Computed values

According to rev-vdW-DF2 on r2SCAN+rVV10 geometries, the reaction Si-N + HF → Si-F + H-N of one molecule with one Si-N bond in amorphous SiBCN containing 8 atomic percent hydrogen (modeled as Si₂₈B₂₄N₅₄C₈H₁₀) (at one 1.83 Å bond picked for a low product, with the attacked Si bonded to 3 N and 1 C, and the leaving N to 1 B and 2 Si at angles of 97° and 127° to the bond) (remark: barely checked against measurements; the glass is a bond-switching model; this glass's gap and easiest reactions may be those of defects; probably about 0.2 eV too low, to judge by coupled cluster on molecules) has a transition-state energy (relative to the free gas and the empty glass) of 0.19 eV and an activation barrier (from the molecule's lowest state beside the bond) of 0.44 eV.
According to DFT-r2SCAN, Os_Ru at the (111) CTB in ruthenium metal (space group Fm3̄m, cubic) has a Bader charge of Os (on the site nearest the fault plane) of -0.10 e, a distance from Os to its nearest atom (on the site nearest the fault plane) of 2.635 Å, a Bader charge of Os (far from the fault) of -0.12 e, a distance from Os to its nearest atom (far from the fault) of 2.675 Å and a relaxation volume (far from the fault) of 0.5 Å³.
According to r2SCAN + Landauer transport, the rocksalt-ZrN(001)/fcc-Cu(111) interface (bottom → top, 8:15 surface cells, ε_max = 1.3%, close-packed rows ∥) (remark: this method missed its lab check on sharp joins of pure metals; an idealized interface) has a specific resistance of 1.94 fΩ m², a mean electron reflection probability (incident from the lower ZrN) of 66.7 %, a mean electron reflection probability (incident from the upper Cu) of 68.9 % and a Landauer conductance per area of 0.3486 ×10¹⁵ S/m².
According to DFT-r2SCAN, a Zn atom (bonded to 4 O; 3.06 Å from the defect) (the higher in shift of 2 such) at an O vacancy holding one H (charge -1; as H on metal; the missing O was bonded to 2 Ga and 1 Zn; nearest metals Ga at 1.4 Å, Zn at 1.5 Å, Ga at 2.1 Å, Zn at 3.1 Å and Ga at 3.3 Å) in a-Ga-Zn-O (cation ratio Ga:Zn = 2:1) (remark: not checked against measurements; a learned potential made the glass; metals trap two of the electrons, and in HSE06 such forms are almost never as stable as charge +1; without the cell's charged background, about 0.2 eV higher per unit of positive charge; with the core hole its sign may differ) has an initial-state Zn 1s binding-energy shift (relative to its element's mean in the defect-free film) of 0.11 eV and an initial-state Zn 1s binding-energy shift (relative to the same atom without the defect) of -0.12 eV.
According to DFT-PBEsol, zirconium replacing cobalt in B20 cobalt monosilicide (space group P2₁3, cubic) (remark: not checked against measurements) has a lowest principal value of the elastic dipole (positive if it expands the crystal) of 22.6 eV, a middle principal value of the elastic dipole (positive if it expands the crystal) of 22.6 eV and a highest principal value of the elastic dipole (positive if it expands the crystal) of 30.1 eV.
According to r2SCAN + Landauer transport, an Al-rich APB in CsCl-structure NiAl, boundary plane (1 1 1), APB vector 1/2[1 1̄ 1] (remark: this method missed its lab check on pure metals' clean boundaries) has a specific resistance of 0.277 fΩ m², a mean electron reflection probability of 23.0 % and a Landauer conductance per area of 0.8309 ×10¹⁵ S/m².
According to HSE06 ΔSCF, an O atom (bonded to 1 Ga at 1.90 Å, 1 Hf at 2.11 Å and 2 In at 2.22 to 2.29 Å; 2.4 Å from the defect's centre; 1.2 Å into the amorphous In3GaZn2O8 from the interface) at an O vacancy (charge 0; 1.6 Å into the amorphous In3GaZn2O8 from the interface) in a stack of a-HfO₂-coated a-In₃GaZn₂O₈ (remark: atoms' shifts narrowly missed their lab check; one small model of the interface) has a core-level O 1s binding-energy shift (relative to the same atom without the defect) of 0.21 eV.
According to r2SCAN+rVV10, an unsupported 8-cation-layer HfO₂ (100) slab cleaved from the tetragonal P42/nmc phase (planes indexed using lattice constants 3.6, 3.6, 5.2 Å, after adsorption of 1 H₂O on each face of the 37 Å² cell) (remark: not checked against measurements) has an energy of the crystal that it was cut from relative to the bulk monoclinic (P21/c) phase of 127.8 meV per cation.